DFT results

DD-RSH-CAM gives a ruthenium interstitial defect in Al3 Ga1 P4 (space group #215) (an ordered alloy) a distance from the Ru atom to its nearest neighbour, Al (charge +2) of 2.54 Å, a distance from the Ru atom to its nearest neighbour, Al (charge +1) of 2.50 Å, a distance from the Ru atom to its nearest neighbour, Al (charge 0) of 2.48 Å and a distance from the Ru atom to its nearest neighbour, P (charge -2) of 2.48 Å.